Computed values

Lu2ScTaO7 (Ama2) | GGA-PBE (remark: doubtful: it includes the strain energy of another functional's geometry) | energy of mixing from Lu3TaO7 and Sc3TaO7 in the C2221 structure: -10.57 meV/atom